Calculated properties

reaction Ti(CH3NCH2)(N(CH3)2)3* → Ti(N(CH3)2)3* + CH3NCH2* on Si/Ti-terminated C54-TiSi2(131) (axes a < b < c) by harmonic transition-state theory on RPBE//rev-vdW-DF2 -> log10 of the forward rate coefficient in s⁻¹ at 200 °C 10.1, log10 of the forward rate coefficient in s⁻¹ at 300 °C 10.6, log10 of the forward rate coefficient in s⁻¹ at 400 °C 10.9, common logarithm of the rate constant of the back reaction in s⁻¹ per site, at 300 °C and unit coverages -4.2
reaction MoH2Cp2* → MoH2(Cp)* + (Cp)* on Mo(110) precovered with 1.1 (Cp) per nm², 1.75 nm² cell by harmonic transition-state theory on optB88-vdW//rev-vdW-DF2 (remark: the same calculation in rev-vdW-DF2 missed its lab check on clean surfaces' barriers; an adsorbate's ring lies on the surface, and has nearly left its metal; it may split as it lands; may be too fast, as any rise to the separated fragments isn't counted) -> log10 of the forward rate coefficient in s⁻¹ at 200 °C 11.1, log10 of the forward rate coefficient in s⁻¹ at 300 °C 11.5, log10 of the forward rate coefficient in s⁻¹ at 400 °C 11.7
the reaction Al(CH3)2Cl* → Al(CH3)Cl* + CH3* on Al-terminated Al3Ti(110) precovered with 3.6 CH3CH(CH3)O per nm², 1.4 nm² cell by harmonic transition-state theory on rev-vdW-DF2 (remark: this method missed its lab check on clean surfaces' barriers; the layer rearranges into a higher form than its reference, and a lower one may exist; an adsorbed state may be short-lived; no saddle, and the path may rise further; may be too fast, as any rise to the separated fragments isn't counted) -> log10 of the forward rate coefficient in s⁻¹ at 200 °C 7.2, log10 of the forward rate coefficient in s⁻¹ at 300 °C 7.9, log10 of the forward rate coefficient in s⁻¹ at 400 °C 8.4
dissociation of adsorbed CH3OH to adsorbed CH3 and OH on the Rh(111) surface with PF3 preadsorbed at a coverage of 3.0 nm⁻², 1.01 nm² cell by harmonic transition-state theory on RPBE//rev-vdW-DF2 -> log10 of the forward rate coefficient in s⁻¹ at 200 °C -6.5, log10 of the forward rate coefficient in s⁻¹ at 300 °C -3.1, log10 of the forward rate coefficient in s⁻¹ at 400 °C -0.6, common logarithm of the rate constant of the back reaction in s⁻¹ per site, at 300 °C and unit coverages -1.2, base-10 logarithm of the reaction probability per incident gas molecule at 300 °C, if not blocked by the layer -19.7
*CHCHCCHCH2CHC + *O → *CCHCH2CHCCHC + *OH on Pt(111) by harmonic transition-state theory on RPBE//rev-vdW-DF2 -> log10 of the forward rate coefficient in s⁻¹ per surface site at 200 °C, for unit coverages of the reactants -2.4, log10 of the forward rate coefficient in s⁻¹ per surface site at 300 °C, for unit coverages of the reactants 0.4, log10 of the forward rate coefficient in s⁻¹ per surface site at 400 °C, for unit coverages of the reactants 2.3, common logarithm of the rate constant of the back reaction in s⁻¹ per site, at 300 °C and unit coverages 1.8
reaction Ru(EtCp)2* → Ru(EtCp)* + (EtCp)* on Al-terminated RuAl(100) precovered with 4.3 C2H5 per nm², 1.61 nm² cell by harmonic transition-state theory on rev-vdW-DF2 (remark: this method missed its lab check on clean surfaces' barriers; the saddle has no imaginary mode on a rigid slab; DFT didn't follow the whole path; may be too fast, as any rise to the separated fragments isn't counted) -> log10 of the forward rate coefficient in s⁻¹ at 200 °C -15.2, log10 of the forward rate coefficient in s⁻¹ at 300 °C -10.3, log10 of the forward rate coefficient in s⁻¹ at 400 °C -6.9, base-10 logarithm of the reaction probability per incident gas molecule at 300 °C, if not blocked by the layer -23.6
the reaction Al(acac)(CH3)2* → Al(acac)(CH3)* + CH3* on Ni(111), acac: acetylacetonate by harmonic transition-state theory on rev-vdW-DF2 (remark: this method missed its lab check on barriers; a pose with a barely broken bond is lower; DFT didn't follow the whole path) -> log10 of the forward rate coefficient in s⁻¹ at 200 °C 10.6, log10 of the forward rate coefficient in s⁻¹ at 300 °C 10.8, log10 of the forward rate coefficient in s⁻¹ at 400 °C 11.0
Br transfer from Al(CH3CH(CH2)CH3)Br* to the Al-terminated D023-ZrAl3(110) surface, forming Al(CH3CH(CH2)CH3)* + Br* by harmonic transition-state theory on rev-vdW-DF2 (remark: this method missed its lab check on barriers) -> log10 of the forward rate coefficient in s⁻¹ at 200 °C 10.9, log10 of the forward rate coefficient in s⁻¹ at 300 °C 11.1, log10 of the forward rate coefficient in s⁻¹ at 400 °C 11.3, common logarithm of the rate constant of the back reaction in s⁻¹ per site, at 300 °C and unit coverages 11.0
reaction H2* → 2 H* on Ir(111) precovered with 2.5 Me-amd per nm², 1.61 nm² cell, Me-amd: N,N'-dimethylacetamidinate by harmonic transition-state theory on RPBE//rev-vdW-DF2 (remark: the saddle is mainly another motion than the bond's breaking) -> log10 of the forward rate coefficient in s⁻¹ at 200 °C 10.8, log10 of the forward rate coefficient in s⁻¹ at 300 °C 11.0, log10 of the forward rate coefficient in s⁻¹ at 400 °C 11.2, common logarithm of the rate constant of the back reaction in s⁻¹ per site, at 300 °C and unit coverages 7.5, base-10 logarithm of the reaction probability per incident gas molecule at 300 °C, if not blocked by the layer -2.8
reaction Ru(C6H6)(chd)* + O* → Ru(chd)* + cyclo[CH(O)CHCHCHCHCH]* on Ru(0001) precovered with 5.0 O per nm², 1.59 nm² cell, chd: 1,3-cyclohexadiene by harmonic transition-state theory on optB88-vdW//rev-vdW-DF2 (remark: the same calculation in rev-vdW-DF2 missed its lab check on clean surfaces' barriers; only an estimate, as no saddle converged; may be too fast, as any rise to the separated fragments isn't counted) -> log10 of the forward rate coefficient in s⁻¹ per surface site at 200 °C, for unit coverages of the reactants 0.7, log10 of the forward rate coefficient in s⁻¹ per surface site at 300 °C, for unit coverages of the reactants 2.7, log10 of the forward rate coefficient in s⁻¹ per surface site at 400 °C, for unit coverages of the reactants 4.1
the reaction WOF4* → WOF3* + F* on Si-terminated tetragonal WSi2(112) precovered with 5.6 I per nm², 1.24 nm² cell by harmonic transition-state theory on optB88-vdW//rev-vdW-DF2 (remark: the same calculation in rev-vdW-DF2 missed its lab check on clean surfaces' barriers; the surface itself rearranges; the layer has a lower arrangement that the search missed; the layer rearranges into a higher form than its reference, and a lower one may exist; may include a further rebuilding of the surface; may be too fast, as any rise to the separated fragments isn't counted) -> log10 of the forward rate coefficient in s⁻¹ at 200 °C 1.1, log10 of the forward rate coefficient in s⁻¹ at 300 °C 3.0, log10 of the forward rate coefficient in s⁻¹ at 400 °C 4.4
PF* → F* + P* on Al-terminated NiAl(100) by harmonic transition-state theory on optB88-vdW//rev-vdW-DF2 (remark: the same calculation in rev-vdW-DF2 missed its lab check on barriers; no saddle, as the path falls straight to the products) -> log10 of the forward rate coefficient in s⁻¹ at 200 °C 11.3, log10 of the forward rate coefficient in s⁻¹ at 300 °C 11.5, log10 of the forward rate coefficient in s⁻¹ at 400 °C 11.7, common logarithm of the rate constant of the back reaction in s⁻¹ per site, at 300 °C and unit coverages -6.0
Al(CH3)Cl2(a) → AlCl2(a) + CH3(a) on the cobalt (0001) surface by harmonic transition-state theory on optB88-vdW//rev-vdW-DF2 (remark: the same calculation in rev-vdW-DF2 missed its lab check on barriers; a bond is so stretched that an adsorbate may be little more than its pieces; the barrier may be far too high, as the path may not begin at the reactant's lowest pose; no saddle, as the path falls straight to the products) -> log10 of the forward rate coefficient in s⁻¹ at 200 °C 8.1, log10 of the forward rate coefficient in s⁻¹ at 300 °C 8.7, log10 of the forward rate coefficient in s⁻¹ at 400 °C 9.2
elementary step SiH2Cl2* → SiH2Cl* + Cl* on the Cl-precovered (9.0 per nm²) Si-terminated CoSi2(111) surface, 1.12 nm² cell by harmonic transition-state theory on optB88-vdW//rev-vdW-DF2 (remark: the same calculation in rev-vdW-DF2 missed its lab check on clean surfaces' barriers; the surface itself rearranges; the barrier may be too high, as the path starts above the reactants' lowest state; may include a further rebuilding of the surface) -> log10 of the forward rate coefficient in s⁻¹ at 200 °C -28.0, log10 of the forward rate coefficient in s⁻¹ at 300 °C -21.3, log10 of the forward rate coefficient in s⁻¹ at 400 °C -16.6
*MoBr2 → *MoBr + *Br on Mo5Si3(110) (Si-terminated) by harmonic transition-state theory on rev-vdW-DF2 (remark: this method missed its lab check on barriers) -> log10 of the forward rate coefficient in s⁻¹ at 200 °C -1.7, log10 of the forward rate coefficient in s⁻¹ at 300 °C 0.8, log10 of the forward rate coefficient in s⁻¹ at 400 °C 2.6, common logarithm of the rate constant of the back reaction in s⁻¹ per site, at 300 °C and unit coverages 4.8
SiBr2(CH3)2(a) → SiBr2CH3(a) + CH3(a) on the tungsten (110) surface by harmonic transition-state theory on rev-vdW-DF2 (remark: this method missed its lab check on barriers; the path may rise further; only an estimate, as no saddle converged; further bonds break past the saddle) -> log10 of the forward rate coefficient in s⁻¹ at 200 °C 7.7, log10 of the forward rate coefficient in s⁻¹ at 300 °C 8.5, log10 of the forward rate coefficient in s⁻¹ at 400 °C 9.0, common logarithm of the rate constant of the back reaction in s⁻¹ per site, at 300 °C and unit coverages -5.7, log10 of the probability of reaction per surface impingement from the gas at 300 °C -0.8